Computed values

amorphous InGaZnO4 (cooled at 270 K/ps), Zn atom (bonded to 4 O at 1.92 to 2.03 Å), defect-free, quenched sample 7 | LAK on r²SCAN geometries (remark: such values missed their lab check; a learned potential made the glass) | ⁶⁷Zn quadrupole coupling C_Q (eQV_zz/h): -24.4 MHz
amorphous multicomponent oxide with In, Ga and Zn cations in a mole ratio of 3:1:2, Zn atom (bonded to 5 O; to 6 O without the defect; 2.51 Å from the defect) at an O vacancy (charge 0; the missing O was bonded to 1 In and 3 Zn; nearest metals In at 1.7 Å, Zn at 2.0 Å, Zn at 2.3 Å, Zn at 2.5 Å and Zn at 3.4 Å) | r2SCAN meta-GGA (remark: such values missed their lab check; a learned potential made the glass; it may ionize in a larger cell) | ⁶⁷Zn quadrupole coupling C_Q (eQV_zz/h): 26.3 MHz | asymmetry parameter of the nuclear quadrupole interaction: 0.25
amorphous Ga-Zn-O with Ga:Zn = 1:1, Zn atom (bonded to 4 O; 3.77 Å from the defect) at an O vacancy (charge +2; the missing O was bonded to 1 Ga and 3 Zn; nearest metals Ga at 2.5 Å, Zn at 2.6 Å, Zn at 2.7 Å, Zn at 2.8 Å and Ga at 3.6 Å) | HSE06 on r²SCAN geometries (remark: such values missed their lab check; a learned potential made the glass; includes a lasting rearrangement of the glass) | ⁶⁷Zn quadrupole coupling C_Q (eQV_zz/h): -33.3 MHz
amorphous In-Ga-Zn oxide (In:Ga:Zn = 2:2:1), Zn atom (bonded to 4 O; 2.69 Å from the defect) at interstitial H (charge -1; as a hydroxyl; nearest metals Zn at 2.2 Å, In at 2.5 Å, In at 2.6 Å, Ga at 2.7 Å and Zn at 2.7 Å) | LAK on r²SCAN geometries (remark: such values missed their lab check; a learned potential made the glass; metals trap two of the electrons, and in HSE06 such forms are almost never as stable as charge +1; includes a lasting rearrangement of the glass) | ⁶⁷Zn quadrupole coupling C_Q (eQV_zz/h): 17.4 MHz
amorphous Ga-Zn-O with Ga:Zn = 1:2, Zn atom (neighbours O at 1.94, 1.97, 2.03 and 2.15 Å; nearest metal Zn at 2.72 Å; 3.2 Å from the defect) at an O vacancy (charge +2; the missing O was bonded to 4 Zn; nearest metals Zn at 2.2 Å, Zn at 2.6 Å, Zn at 3.0 Å, Ga at 3.1 Å and Zn at 3.2 Å) | LAK on r²SCAN geometries (remark: such values missed their lab check; a learned potential made the glass) | ⁶⁷Zn quadrupole coupling C_Q (eQV_zz/h): 18.9 MHz | asymmetry parameter of the nuclear quadrupole interaction: 0.46
amorphous multicomponent oxide with In, Ga and Zn cations in a mole ratio of 1:3:2, Zn atom (bonded to 4 O at 1.91 to 2.11 Å), defect-free, quenched sample 4 | HSE06 on r²SCAN geometries (remark: such values missed their lab check; a learned potential made the glass) | ⁶⁷Zn quadrupole coupling C_Q (eQV_zz/h): 23.6 MHz
amorphous In-Ga-Zn oxide (In:Ga:Zn = 1:1:2), Zn atom (bonded to 4 O; 2.38 Å from the defect) at interstitial H (charge -1; as a hydroxyl; nearest metals Ga at 2.3 Å, Zn at 2.4 Å, Zn at 2.5 Å, Zn at 2.5 Å and In at 3.1 Å) | HSE06 on r²SCAN geometries (remark: such values missed their lab check; a learned potential made the glass; it may ionize in a larger cell; metals trap two of the electrons, and in HSE06 such forms are almost never as stable as charge +1) | ⁶⁷Zn quadrupole coupling C_Q (eQV_zz/h): -19.2 MHz
amorphous In-Zn oxide (In:Zn = 1:5), Zn atom (bonded to 4 O; 3.65 Å from the defect) at an O vacancy holding two H (charge 0; as two H on metals; the missing O was bonded to 3 In; nearest metals In at 2.0 Å, In at 2.3 Å, In at 2.8 Å, Zn at 3.5 Å and Zn at 3.6 Å) | LAK on r²SCAN geometries (remark: such values missed their lab check; a learned potential made the glass) | ⁶⁷Zn quadrupole coupling C_Q (eQV_zz/h): 25.5 MHz
amorphous multicomponent oxide with In, Ga and Zn cations in a mole ratio of 2:1:1, Zn atom (bonded to 4 O; 2.65 Å from the defect) at an O vacancy holding one H (charge -1; as H on metal; the missing O was bonded to 1 Ga and 2 Zn; nearest metals Zn at 1.6 Å, Ga at 1.6 Å, Zn at 2.2 Å, Zn at 2.6 Å and In at 3.3 Å) | LAK on r²SCAN geometries (remark: such values missed their lab check; a learned potential made the glass; the structure isn't a minimum in HSE06; it may ionize in a larger cell; metals trap two of the electrons, and in HSE06 such forms are almost never as stable as charge +1) | ⁶⁷Zn quadrupole coupling C_Q (eQV_zz/h): 40.6 MHz
amorphous In-Zn-O with In:Zn = 1:3, Zn atom (bonded to 4 O; 3.18 Å from the defect) at interstitial H (charge -1; as a hydroxyl; nearest metals Zn at 2.4 Å, In at 2.5 Å, Zn at 2.6 Å, In at 2.6 Å and Zn at 2.8 Å) | LAK on r²SCAN geometries (remark: such values missed their lab check; a learned potential made the glass; metals trap two of the electrons, and in HSE06 such forms are almost never as stable as charge +1; includes a lasting rearrangement of the glass) | ⁶⁷Zn quadrupole coupling C_Q (eQV_zz/h): 10.2 MHz
amorphous multicomponent oxide with In, Ga and Zn cations in a mole ratio of 1:1:4, Zn atom (bonded to 4 O; 2.93 Å from the defect) at interstitial H (charge +1; as a hydroxyl; nearest metals Ga at 2.5 Å, Zn at 2.5 Å, Zn at 2.5 Å, Zn at 2.6 Å and Zn at 2.9 Å) | r2SCAN meta-GGA (remark: such values missed their lab check; a learned potential made the glass) | ⁶⁷Zn quadrupole coupling C_Q (eQV_zz/h): -16.7 MHz | asymmetry parameter of the nuclear quadrupole interaction: 0.52
amorphous In-Zn oxide (In:Zn = 2:1), Zn atom (bonded to 4 O; 3.26 Å from the defect) at an O vacancy (charge +2; the missing O was bonded to 3 In; nearest metals In at 2.2 Å, In at 2.4 Å, In at 2.6 Å, In at 3.2 Å and Zn at 3.3 Å) | r2SCAN meta-GGA (remark: such values missed their lab check; a learned potential made the glass) | ⁶⁷Zn quadrupole coupling C_Q (eQV_zz/h): 10.0 MHz | asymmetry parameter of the nuclear quadrupole interaction: 0.27
amorphous multicomponent oxide with In, Ga and Zn cations in a mole ratio of 1:3:6, Zn atom (bonded to 4 O; 3.63 Å from the defect) at interstitial H (charge -1; as H on metal; nearest metals Ga at 1.6 Å, In at 2.4 Å, Zn at 2.9 Å, Ga at 2.9 Å and Ga at 3.0 Å) | r2SCAN meta-GGA (remark: such values missed their lab check; a learned potential made the glass; usually not the lowest form at this charge) | ⁶⁷Zn quadrupole coupling C_Q (eQV_zz/h): -17.2 MHz | asymmetry parameter of the nuclear quadrupole interaction: 0.55
amorphous multicomponent oxide with In, Ga and Zn cations in a mole ratio of 4:2:3, Zn atom (bonded to 3 O; to 4 O without the defect; 2.14 Å from the defect) at an O vacancy (charge 0; the missing O was bonded to 2 In and 2 Zn; nearest metals In at 2.1 Å, Zn at 2.1 Å, Zn at 2.6 Å, In at 3.2 Å and In at 3.5 Å) | LAK on r²SCAN geometries (remark: such values missed their lab check; a learned potential made the glass; it may ionize in a larger cell; includes a lasting rearrangement of the glass) | ⁶⁷Zn quadrupole coupling C_Q (eQV_zz/h): 53.9 MHz